Calculated properties

formula, system, functional, remark, result
non-crystalline In2O3, "In atom (bonded to 5 O and 1 H; to 5 O without the defect; 2.00 Å from the defect) at interstitial H (charge -1; as H on metal; nearest metals In at 1.8 Å, In at 2.0 Å, In at 3.1 Å, In at 3.2 Å and In at 3.2 Å)", LAK on r2SCAN geometries, "such values missed their lab check, which had only other elements; a learned potential made the glass; usually not the lowest form at this charge; the sign means little, as η is near 1", ¹¹⁵In NQCC (C_Q) -119 MHz
amorphous In-Ga-O with In:Ga = 1:2, "In atom (bonded to 6 O; 4.00 Å from the defect) at an O vacancy (charge 0; the missing O was bonded to 3 In and 1 Ga; nearest metals In at 1.7 Å, Ga at 2.1 Å, In at 2.3 Å, In at 2.4 Å and Ga at 3.0 Å)", HSE06 on r2SCAN geometries, "such values missed their lab check, which had only other elements; a learned potential made the glass", ¹¹⁵In NQCC (C_Q) -355 MHz
amorphous In-Zn-O with In:Zn = 5:1, "In atom (bonded to 6 O; 3.73 Å from the defect) at an O vacancy holding two H (charge 0; as two H on metals; the missing O was bonded to 3 In; nearest metals In at 1.8 Å, In at 2.3 Å, In at 2.4 Å, In at 3.1 Å and In at 3.3 Å)", HSE06 on r2SCAN geometries, "such values missed their lab check, which had only other elements; a learned potential made the glass", ¹¹⁵In NQCC (C_Q) 141 MHz
amorphous In-Zn-O with In:Zn = 1:1, "In atom (bonded to 5 O; 3.93 Å from the defect) at interstitial H (charge -1; as H on metal; nearest metals Zn at 1.6 Å, In at 2.0 Å, In at 2.7 Å, Zn at 2.7 Å and Zn at 2.8 Å)", HSE06 on r2SCAN geometries, "such values missed their lab check, which had only other elements; a learned potential made the glass; usually not the lowest form at this charge; includes a lasting rearrangement of the glass; the sign means little, as η is near 1", ¹¹⁵In NQCC (C_Q) 194 MHz
non-crystalline In–Ga–Zn oxide with [In]:[Ga]:[Zn] = 1:2:1, "In atom (bonded to 5 O at 2.05 to 2.54 Å), defect-free quenched configuration #7", r2SCAN meta-GGA, "such values missed their lab check, which had only other elements; a learned potential made the glass", ¹¹⁵In NQCC (C_Q) -332 MHz; asymmetry ηQ of the quadrupole coupling tensor 0.82
amorphous In-Ga-O with In:Ga = 2:1, "In atom (bonded to 6 O; 3.02 Å from the defect) at interstitial H (charge -1; as H on metal; nearest metals In at 1.8 Å, In at 1.9 Å, In at 2.9 Å, In at 3.0 Å and Ga at 3.7 Å)", LAK on r2SCAN geometries, "such values missed their lab check, which had only other elements; a learned potential made the glass; usually not the lowest form at this charge", ¹¹⁵In NQCC (C_Q) 172 MHz
amorphous In-Ga-Zn oxide (In:Ga:Zn = 3:1:1), "In atom (neighbours O at 2.11, 2.12, 2.18, 2.19 and 2.45 Å; H at 1.85 Å; nearest metal Zn at 3.18 Å; 1.85 Å from the defect) at an O vacancy holding one H (charge -1; as H on metal; the missing O was bonded to 3 In and 1 Zn; nearest metals In at 2.0 Å, Zn at 2.2 Å, In at 2.3 Å, In at 2.3 Å and Ga at 3.0 Å)", HSE06 on r2SCAN geometries, "such values missed their lab check, which had only other elements; a learned potential made the glass; it may ionize in a larger cell; metals trap two of the electrons, and in HSE06 such forms are almost never as stable as charge +1; includes a lasting rearrangement of the glass", ¹¹⁵In NQCC (C_Q) 227 MHz; asymmetry ηQ of the quadrupole coupling tensor 0.79
amorphous In-Zn-O with In:Zn = 1:2, "In atom (bonded to 6 O; 3.81 Å from the defect) at interstitial H (charge -1; as H on metal; nearest metals Zn at 1.6 Å, In at 1.8 Å, Zn at 2.4 Å, Zn at 2.9 Å and Zn at 3.1 Å)", HSE06 on r2SCAN geometries, "such values missed their lab check, which had only other elements; a learned potential made the glass; usually not the lowest form at this charge", ¹¹⁵In NQCC (C_Q) 241 MHz
non-crystalline In–Ga–Zn oxide with [In]:[Ga]:[Zn] = 4:1:1, "In atom (bonded to 4 O; to 5 O without the defect; 2.47 Å from the defect) at an O vacancy (charge 0; the missing O was bonded to 4 In; nearest metals In at 2.0 Å, In at 2.1 Å, In at 2.5 Å, In at 2.7 Å and Ga at 3.4 Å)", HSE06 on r2SCAN geometries, "such values missed their lab check, which had only other elements; a learned potential made the glass", ¹¹⁵In NQCC (C_Q) -277 MHz
amorphous In-Zn-O with In:Zn = 2:1, "In atom (bonded to 5 O; 3.42 Å from the defect) at an O vacancy (charge +2; the missing O was bonded to 3 In; nearest metals In at 2.0 Å, In at 2.5 Å, In at 3.4 Å, In at 3.5 Å and In at 3.7 Å)", r2SCAN meta-GGA, "such values missed their lab check, which had only other elements; a learned potential made the glass", ¹¹⁵In NQCC (C_Q) 143 MHz; asymmetry ηQ of the quadrupole coupling tensor 0.10
amorphous In-Ga-O with In:Ga = 3:1, "In atom (bonded to 6 O; 3.45 Å from the defect) at an O vacancy holding one H (charge -1; as H on metal; the missing O was bonded to 3 In and 1 Ga; nearest metals In at 1.9 Å, In at 2.0 Å, Ga at 2.1 Å, In at 2.7 Å and Ga at 3.7 Å)", LAK on r2SCAN geometries, "such values missed their lab check, which had only other elements; a learned potential made the glass; it may ionize in a larger cell; metals trap two of the electrons, and in HSE06 such forms are almost never as stable as charge +1; the sign means little, as η is near 1", ¹¹⁵In NQCC (C_Q) -86 MHz
non-crystalline In–Ga–Zn oxide with [In]:[Ga]:[Zn] = 1:1:2, "In atom (bonded to 5 O and 1 H; to 5 O without the defect; 2.18 Å from the defect) at interstitial H (charge -1; as H on metal; nearest metals Ga at 1.7 Å, Zn at 2.2 Å, In at 2.2 Å, Zn at 2.8 Å and In at 3.1 Å)", LAK on r2SCAN geometries, "such values missed their lab check, which had only other elements; a learned potential made the glass; usually not the lowest form at this charge", ¹¹⁵In NQCC (C_Q) -176 MHz
amorphous In-Ga-O with In:Ga = 1:1, "In atom (bonded to 5 O; to 6 O without the defect; 2.53 Å from the defect) at an O vacancy (charge +2; the missing O was bonded to 3 In and 1 Ga; nearest metals In at 2.4 Å, In at 2.5 Å, Ga at 2.7 Å, In at 2.7 Å and Ga at 3.2 Å)", LAK on r2SCAN geometries, "such values missed their lab check, which had only other elements; a learned potential made the glass; the structure isn't a minimum in HSE06", ¹¹⁵In NQCC (C_Q) 275 MHz
non-crystalline In–Ga–Zn oxide with [In]:[Ga]:[Zn] = 1:4:1, "In atom (neighbours O at 2.09, 2.15, 2.19, 2.19 and 2.30 Å; H at 1.83 Å; nearest metal Ga at 3.00 Å; 1.83 Å from the defect) at an O vacancy holding two H (charge 0; as two H on metals; the missing O was bonded to 1 In, 1 Ga and 2 Zn; nearest metals Zn at 1.9 Å, Zn at 2.0 Å, In at 2.2 Å, Ga at 2.3 Å and Ga at 3.6 Å)", LAK on r2SCAN geometries, "such values missed their lab check, which had only other elements; a learned potential made the glass; includes a lasting rearrangement of the glass", ¹¹⁵In NQCC (C_Q) -131 MHz; asymmetry ηQ of the quadrupole coupling tensor 0.53
non-crystalline In–Ga–Zn oxide with [In]:[Ga]:[Zn] = 2:3:1, "In atom (bonded to 6 O at 2.09 to 2.36 Å), defect-free quenched configuration #3", r2SCAN meta-GGA, "such values missed their lab check, which had only other elements; a learned potential made the glass", ¹¹⁵In NQCC (C_Q) -88 MHz; asymmetry ηQ of the quadrupole coupling tensor 0.77
non-crystalline In–Ga–Zn oxide with [In]:[Ga]:[Zn] = 3:1:2, "In atom (bonded to 6 O; 2.73 Å from the defect) at interstitial H (charge +1; as a hydroxyl; nearest metals In at 2.5 Å, Ga at 2.5 Å, In at 2.6 Å, In at 2.7 Å and Zn at 2.8 Å)", r2SCAN meta-GGA, "such values missed their lab check, which had only other elements; a learned potential made the glass", ¹¹⁵In NQCC (C_Q) 171 MHz; asymmetry ηQ of the quadrupole coupling tensor 0.56
non-crystalline In–Ga–Zn oxide with [In]:[Ga]:[Zn] = 10:1:1, "In atom (bonded to 5 O; 3.78 Å from the defect) at an O vacancy (charge +2; the missing O was bonded to 4 In; nearest metals In at 2.2 Å, In at 2.4 Å, In at 2.7 Å, In at 2.8 Å and In at 3.5 Å)", LAK on r2SCAN geometries, "such values missed their lab check, which had only other elements; a learned potential made the glass", ¹¹⁵In NQCC (C_Q) 193 MHz
amorphous In-Ga-O with In:Ga = 1:5, "In atom (bonded to 6 O; 3.51 Å from the defect) at an O vacancy holding two H (charge 0; as two H on metals; the missing O was bonded to 3 Ga; nearest metals Ga at 2.0 Å, Ga at 2.1 Å, Ga at 2.5 Å, Ga at 3.4 Å and In at 3.5 Å)", HSE06 on r2SCAN geometries, "such values missed their lab check, which had only other elements; a learned potential made the glass", ¹¹⁵In NQCC (C_Q) 78 MHz
non-crystalline In–Ga–Zn oxide with [In]:[Ga]:[Zn] = 2:1:3, "In atom (bonded to 4 O; to 6 O without the defect; 2.64 Å from the defect) at an O vacancy (charge +2; the missing O was bonded to 3 In and 1 Zn; nearest metals Zn at 2.1 Å, In at 2.2 Å, In at 2.4 Å, In at 2.6 Å and In at 3.5 Å)", LAK on r2SCAN geometries, "such values missed their lab check, which had only other elements; a learned potential made the glass; includes a lasting rearrangement of the glass", ¹¹⁵In NQCC (C_Q) -125 MHz
non-crystalline In–Ga–Zn oxide with [In]:[Ga]:[Zn] = 5:1:3, "In atom (neighbours O at 2.06, 2.11, 2.24, 2.26 and 2.44 Å; H at 1.86 Å; nearest metal Zn at 3.13 Å; 1.86 Å from the defect) at an O vacancy holding two H (charge +2; as one H on metal and a hydroxyl; the missing O was bonded to 2 In and 2 Zn; nearest metals In at 1.9 Å, Zn at 2.1 Å, Zn at 2.2 Å, In at 2.6 Å and Zn at 3.7 Å)", HSE06 on r2SCAN geometries, "such values missed their lab check, which had only other elements; a learned potential made the glass", ¹¹⁵In NQCC (C_Q) 298 MHz; asymmetry ηQ of the quadrupole coupling tensor 0.85
non-crystalline In–Ga–Zn oxide with [In]:[Ga]:[Zn] = 2:1:1, "In atom (with a share of the trapped electrons; neighbours O at 2.11, 2.16, 2.27 and 2.48 Å; nearest metal In at 2.82 Å; 3.01 Å from the defect) at an O vacancy (charge 0; the missing O was bonded to 2 In, 1 Ga and 1 Zn; nearest metals Ga at 2.2 Å, Zn at 2.2 Å, In at 2.3 Å, In at 2.6 Å and In at 3.0 Å)", r2SCAN meta-GGA, "such values missed their lab check, which had only other elements; a learned potential made the glass; includes a lasting rearrangement of the glass", ¹¹⁵In NQCC (C_Q) -366 MHz; asymmetry ηQ of the quadrupole coupling tensor 0.65
non-crystalline In–Ga–Zn oxide with [In]:[Ga]:[Zn] = 3:2:1, "In atom (bonded to 5 O; 3.63 Å from the defect) at interstitial H (charge +1; as a hydroxyl; nearest metals Ga at 2.5 Å, In at 2.6 Å, Ga at 2.6 Å, In at 2.7 Å and In at 2.8 Å)", LAK on r2SCAN geometries, "such values missed their lab check, which had only other elements; a learned potential made the glass", ¹¹⁵In NQCC (C_Q) 295 MHz
non-crystalline In–Ga–Zn oxide with [In]:[Ga]:[Zn] = 5:1:6, "In atom (bonded to 6 O; 3.04 Å from the defect) at interstitial H (charge -1; as a hydroxyl; nearest metals Zn at 2.3 Å, In at 2.5 Å, Ga at 2.8 Å, In at 3.0 Å and Zn at 3.2 Å)", LAK on r2SCAN geometries, "such values missed their lab check, which had only other elements; a learned potential made the glass; it may ionize in a larger cell; metals trap two of the electrons, and in HSE06 such forms are almost never as stable as charge +1; includes a lasting rearrangement of the glass", ¹¹⁵In NQCC (C_Q) 100 MHz